Computed values

| formula | space group | case | theory | remark | result |
|---|---|---|---|---|---|
| ordered K0.5Rb0.5SeO4F | P1 | - | hybrid DFT (HSE06) | - | calculated band gap 5.67 eV |
| Au2SnS2Se | Cmc21 | - | PET-OMAD-S+D3(BJ) (machine-learned potential) | - | formation energy from the elements -0.12 eV per atom |
| C4H8N2O2Se | P-1 | under 3 GPa pressure | HISS | doubtful | effective mass of electrons 2.48 m0 |
| Cu2GaTe4Zn | I-4 | uniaxial [100] strain of +1%, laterally clamped | HSEsol | - | electronic density of states near the Fermi level (within about 0.2 eV) 0.393 states/eV per atom |
| CsRbTeSe | P3m1 | - | PET-OMat-S (machine-learned potential) | - | bulk modulus 11 GPa |
| S2TeY2 | Immm | - | hybrid DFT (HSE06) | - | calculated direct gap Eg,dir 2.940 eV |
| Ag3Co3W2 | Amm2 | under 5 GPa pressure | DFT (r2SCAN) | - | longest Co–neighbour distance in the first coordination sphere 2.892 Å; volume change -3.039 % |
| Ag3Cd2O6P | C2/m | - | DFT-PBEsol | - | bulk modulus 128 GPa |